First-principles data

Q: What does DFT-r2SCAN give for BP (boron phosphide) [F-43m] (tensile loading in the [110] direction, uniaxial stress state)?
A: The d(B–P) of the most stretched bond at tensile strain ε = 0% is 1.964 Å, the d(B–P) of the most stretched bond at tensile strain ε = 1% is 1.973 Å, the d(B–P) of the most stretched bond at tensile strain ε = 2.5% is 1.988 Å, the d(B–P) of the most stretched bond at tensile strain ε = 5% is 2.015 Å, the d(B–P) of the most stretched bond at tensile strain ε = 7.5% is 2.043 Å and the d(B–P) of the most stretched bond at tensile strain ε = 10% is 2.071 Å.